Computed values

According to r2SCAN, As6 Ca6 Cu5 Rh1(10-12) (P-62m, #189) has a WF of 3.5 eV. At the r2SCAN level, the (011) surface of Mo2P (Pnma) shows a WF of 3.9 eV. According to r²SCAN+rVV10, the (0001) surface of LaZnSbTe (P-3m1) has a WF of 6.0 eV. According to r2SCAN, Ag1 La1 Pb2(111) (P4/mmm, #123) has a WF of 3.5 eV. At the r2SCAN level, the (10-10) surface of Sr2Pd2Au15 (R-3m) shows a WF of 4.5 eV. According to r2SCAN, B4 Hf1 Y1(10-12) (P6/mmm, #191) has a WF of 3.6 eV. According to PBEsol, the (101) surface of MgCu2Si2 (I4/mmm) has a WF of 3.7 eV. According to r2SCAN, the (103) surface of Sc2ZrTaOs4 (P4/mmm) has a WF of 3.5 eV. At the r2SCAN level, C15b NdMgNi4(110) shows a WF of 3.6 eV. At the r2SCAN level, O1 Ti3(301) (Pmma, #51) shows a WF of 4.3 eV. At the r2SCAN level, B1 Ge3 Nb5(21-30) (P63/mcm, #193) shows a WF of 4.5 eV. According to r2SCAN, the (01-12) surface of V2W (P-3m1) has a WF of 4.3 eV. According to r2SCAN, C6 Cl6 Hf1 Na1 Sc6 Ta2(001) (C2/m, #12) has a WF of 1.6 eV. According to r2SCAN, Ir1 Os3(012) (Pmmn, #59) has a WF of 5.3 eV. According to r2SCAN, the (110) surface of Au2TiAl (Fm-3m) has a WF of 4.6 eV. According to r2SCAN, Na3 Pd13 Si2(115) (P4/mmm, #123) has a WF of 4.2 eV.